CsRbLi2S2 (space group P4mm) was studied in optB88-vdW, where its volume equals 24.8 Å³ per atom.
NbRu (space group Cmcm) was studied in HISS+SOC, where its density of states within about 0.2 eV of the Fermi level equals 0.511 states/eV per atom and its mean Fermi velocity equals 4.976 10⁵ m/s.
AuAlTe<sub>2</sub> (space group R-3m, No. 166) was studied in HSE06, where its calculated band gap equals 0.86 eV.
La2ZrInO (space group #123) was studied in r2SCAN, where its volume equals 23.9 Å³ per atom.
Within HSE12s, orthorhombic Mg2PbGeN4 (space group Pmn21) (in the Mg2SnGeN4 lattice) is found to have a calculated smallest direct gap of 2.208 eV.
Ta<sub>2</sub>MoLi (space group P4/mmm, No. 123) was studied in PET-MAD-S 1.6 (machine-learned potential) (remark: without LO-TO splitting), where its top optical phonon equals 460 cm⁻¹.
Within GW (G0W0@r2SCAN), AlB2N3 (space group Imm2) is found to have a calculated band gap of 4.64 eV.
Nb<sub>2</sub>SnSe<sub>6</sub> (space group P-3m1, No. 164) was studied in rev-vdW-DF2, where its volume equals 23.9 Å³ per atom.
Na<sub>2</sub>ZrSe<sub>3</sub> (space group C2/m, No. 12) was studied in r2SCAN, where its mean electronic relative permittivity equals 6.521 and its long-wavelength refractive index (mean over directions) equals 2.554.
Mg3ScGaO6 (space group R3m) was studied in PBEsol (remark: without LO-TO splitting), where its top optical phonon equals 684 cm⁻¹.
Within PET-OMat-S (machine-learned potential), magnesium hafnate (space group R-3, No. 148) is found to have an elastic constant C44 of 67.97 GPa, a Poisson's ratio (Hill average) of 0.281, a longitudinal speed of sound in a polycrystal of 5.846 km/s, a transverse speed of sound in a polycrystal of 3.228 km/s and an elastic Debye temperature of 471.5 K.
Within r2SCAN, RbZnP (space group P4/nmm, No. 129) is found to have a volume of 24.3 Å³ per atom.
RbYIn<sub>2</sub>I<sub>6</sub> (space group R3, No. 146) was studied in SevenNet-0 (machine-learned potential) (remark: without LO-TO splitting), where its top optical phonon equals 129 cm⁻¹.
Within PBEsol, In3P2N (space group P3m1) (remark: without LO-TO splitting) is found to have a top optical phonon of 491 cm⁻¹.
Within r2SCAN+D3(BJ), Li<sub>2</sub>HfBr<sub>6</sub> (space group P-31m, No. 162) is found to have a hole mass (harmonic mean over directions) of 1.054 m_e.
Within r2SCAN, Rh<sub>4</sub>IrPtCu<sub>6</sub> (space group Cm, No. 8) is found to have a volume of 12.9 Å³ per atom.
W<sub>3</sub>Te (space group Pm-3n, No. 223) was studied in PET-OMAD-S (machine-learned potential) (remark: without LO-TO splitting), where its top optical phonon equals 219 cm⁻¹.
ordered AlTe<sub>0.25</sub>Se<sub>0.25</sub>S<sub>0.5</sub> (space group R3m, No. 160) (at 1 GPa) was studied in HSE06+D3(BJ), where its volume equals 23.0 Å³ per atom.
VAu (space group P4/nmm) was studied in r2SCAN, where its density of states within about 0.2 eV of the Fermi level equals 0.596 states/eV per atom, its mean Fermi velocity equals 3.930 10⁵ m/s, its spin polarisation near the Fermi level equals 28.04 % and its largest spin moment on one atom equals 0.834 μB.
Within HSE06, Ca<sub>4</sub>H<sub>6</sub>BrCl (space group C2/m, No. 12) (-0.75% biaxial strain in the (010) plane) is found to have a calculated smallest direct gap of 2.767 eV.
Ru<sub>4</sub>Zn<sub>2</sub>AlGe (space group P4/mmm, No. 123) was studied in SevenNet-l3i5 (machine-learned potential), where its energy of formation equals -0.20 eV per atom.
Within LDA, CuAlSn2O6 (space group R3) (at 4 GPa) is found to have a volume of 10.4 Å³ per atom.
Within r2SCAN, scandium sesquiselenide (space group Immm, No. 71) (+0.5% uniaxial strain along [010]) is found to have a lattice constant a of 3.828 Å, a lattice constant b of 5.422 Å, a lattice constant c of 11.88 Å, a density of 4.402 g/cm³, a mean distance to the nearest neighbour of 2.689 Å and a shortest distance from Sc to its first shell of neighbours of 2.684 Å. In experiments on unstrained Sc2Se3 (Sc2S3 type, orthorhombic, Fddd), the density is 4.55 g/cm³ (298 K).
TiRhAs (space group F-43m, No. 216) (+1% uniaxial strain along [111]) was studied in HSE06, where its calculated smallest direct gap equals 2.440 eV, its energy relative to the unstrained cell equals 0.932 meV/atom and its uniaxial stress, positive in tension equals 2.142 GPa.